Computed values

crystal & symmetry & case & method & result \\
\hline
PtCs$_{2}$H$_{3}$F$_{3}$ & Fmm2 & - & DFT-r2SCAN & length of lattice vector a 8.464 Å; unit-cell parameter b 9.287 Å; unit-cell edge length c 8.908 Å; density 4.941 g/cm³; average nearest-neighbor distance 2.069 Å; shortest interatomic distance d$_{min}$ 1.539 Å \\
Ag$_{2}$ClBr & R$\bar{3}$m & - & DFT-PBEsol & length of lattice vector a 3.944 Å; unit-cell edge length c 19.14 Å \\
Al$_{2}$GaScN$_{4}$ & Pmm2 & Cd on the Al site (Cd$_\text{Al}$) (site 3 of 4), dopant: Cd, 12.5% & DFT-PBEsol & length of lattice vector a 4.279 Å; unit-cell parameter b 4.291 Å; unit-cell edge length c 8.463 Å; average nearest-neighbor distance at the 6-coordinate dopant site 2.302 Å; ΔV$_{atom}$/V$_{atom}$ 3.079 % \\
rutile TiO2 & P42/mnm & P substituting for O, 1 in 16 & DFT-PBEsol & length of lattice vector a 4.680 Å; unit-cell edge length c 2.989 Å; average nearest-neighbor distance at the 3-coordinate dopant site 2.356 Å; ΔV$_{atom}$/V$_{atom}$ 5.397 % \\